Crystal & Symmetry & System & Theory & Surface energy [J/m2] \\
\hline
(011) As$_4$S$_3$ surface & Pnma & - & r²SCAN+rVV10 & 0.14 \\
(001) Ni$_2$GaSi$_2$ surface & I4/mmm & treated as non-magnetic & r2SCAN & 0.70 \\